{"formula": "Zn10AuPd3Mg2", "sg": "Cm", "xc": "HSE12s+SOC", "remark": "doubtful: it includes the strain energy of another functional's geometry", "formation energy referenced to the Immm phases of MgPd2Zn5 and MgAu2Zn5 [meV atom⁻¹]": 0.968}